DFT results

Cu₂SiO₃ [Cmc2₁, orthorhombic] / DFT (r2SCAN) / incompressibility 67 GPa